Calculated properties

Compound  Space group  Case  Method  Remark  Result
isolated neutral Mg–Ta diatomic system  -  lowest electronic state found, head-on collision, vs. center-of-mass energy  scalar-relativistic CCSD(T)  not checked against measurements  internuclear separation at closest approach for E = 300 eV 0.758 Å; internuclear separation at closest approach for E = 1000 eV 0.538 Å; internuclear separation at closest approach for E = 3000 eV 0.3711 Å
NbAl3  I4/mmm, tetragonal  interstitial oxygen (O_{i}) diffusion  r2SCAN  not checked against measurements  Em (3D diffusion, without ZPE) 1.37 eV; migration energy for three-dimensional diffusion including zero-point energy 1.38 eV
gas-phase dissociative ionization e⁻ + iPrNH2 → CH3CH(CH2)NH2⁺ (rearranged) + H + 2 e⁻  -  parent molecule: isopropylamine  CCSD(T)//ωB97X-D3(BJ)  -  thermodynamic energy threshold E_thr at 0 K 9.14 eV
the gas-phase reaction Mg(CF3)Cl → MgCl + CF3  -  -  a collision-limit estimate on r2SCAN-D4//PBE0-D3(BJ)  not checked against measurements  upper bound on log10(k∞/s⁻¹) at 200 °C -8.7; upper bound on log10(k∞/s⁻¹) at 300 °C -4.1; upper bound on log10(k∞/s⁻¹) at 400 °C -0.9
amorphous Ga-Zn oxide (Ga:Zn = 1:2)  -  Ga atom (neighbours O at 1.81, 1.86 and 1.87 Å; nearest metal Ga at 2.88 Å; 1.9 Å from the defect) at an O vacancy (charge +1; the missing O was bonded to 3 Ga; nearest metals Ga at 1.6 Å, Ga at 1.9 Å, Ga at 2.4 Å, Zn at 3.5 Å and Zn at 3.7 Å)  LAK on r2SCAN geometries  not checked against measurements; a learned potential made the glass; the isotropic part lacks core polarization; this form is never the stable one in HSE06  isotropic ⁶⁹Ga hyperfine interaction A_iso 833 MHz; principal ⁶⁹Ga hyperfine coupling constant of smallest magnitude 775 MHz; intermediate-magnitude principal component of the gallium-69 hyperfine interaction 779 MHz; largest-magnitude ⁶⁹Ga A-tensor principal component 947 MHz
SiH2CH3 adsorbate on the silicon-terminated (112) face of tetragonal-phase MoSi2  -  -  optB88-vdW//rev-vdW-DF2  the same calculation in rev-vdW-DF2 missed its lab check  E_form (ref. CH4(g), SiH4(g), H2(g)) -0.66 eV
cyclo[CH2CH2CH2CHCHCH]/CsCl-type RuSi(110) (Ru/Si termination)  -  -  RPBE//rev-vdW-DF2  the same calculation in rev-vdW-DF2 missed its lab check  E_f (vs. CH4(g), H2(g)) 6.97 eV
decomposition of surface-bound SiHCl to surface-bound SiH and chlorine adatom on Ru(0001)  -  -  optB88-vdW//rev-vdW-DF2  not checked against measurements  ΔE_rxn (species adsorbed separately) -0.46 eV